DFT results

crystal  space group  functional  volume per atom [Å^3/atom]
Re₄Si₇  Cm  LDA  13.4